formula & space group & case & method & remark & result \\
\hline
cubic gadolinium monosulfide & Fm-3m, No. 225 & (110) surface, 7.8 Å slab & r2SCAN & not the ground state; doubtful: it includes the strain energy of another functional's geometry & surface energy per unit area 1.1 J m⁻² \\
orthorhombic WSeTe & Pnma, No. 62 & two-dimensional (2D) nanosheet, layer count 2 & PBE+D3(BJ) & - & average nearest-neighbor distance 2.597 Å; height difference Δz between the highest and lowest atoms 10.59 Å; mean layer spacing 6.790 Å \\
K4ZnP2 & R-3m & (11-20) surface, 8.4 Å film & HSE06@PBE & - & theoretical bandgap 0.9 eV \\
monoclinic ordered LaCI0.5Br0.5 & Cm, No. 8 & - & PBE+D4 & doubtful: it includes the strain energy of another functional's geometry & ΔHf -1.2 eV per atom \\